With MACE-MPA-0 (machine-learned potential), we obtain for rutile-type zirconium dioxide an E − E(Pbcn) of 17.79 meV per atom.
With DFT (LDA), we obtain for anatase (titanium dioxide) (remark: doubtful: it includes the strain energy of another functional's geometry) an E − E(Pbcn) of -2.07 meV per atom.
Calculations on carbon diselenide (CSe2) (space group Cmce, orthorhombic) with MS0 (remark: doubtful: it includes the strain energy of another functional's geometry) yield an E − E(Pbcn) of -7.49 meV per atom.
Calculations on carbon dioxide (CO2) (space group Fm-3m, cubic) with DFT (r2SCAN) (remark: doubtful: it includes the strain energy of another functional's geometry) yield an E − E(Pbcn) of 3877 meV per atom.
Calculations on rutile SnO2 (space group P42/mnm) with DFT-PBEsol yield an E − E(Pbcn) of -14.59 meV per atom.